DFT results

We ran r2SCAN on MoNb4Ge3 [I4/mcm] and found that its unscreened Drude plasma frequency ħω_p is 3.18 eV, its minimum unscreened ħω_p over polarizations is 2.92 eV, its lowest bulk plasmon energy is 20.63 eV, its solar absorptance of an opaque sample is 42 %, its VLT (10 nm film) is 19 % and its hyperbolic spectral bandwidth Δ(ħω) is 0.00 eV. When InYTe2 [R3m] is calculated with r²SCAN+rVV10, the theoretical lowest direct bandgap is 1.31 eV and the theoretical Eg^SOC is 0.00 eV.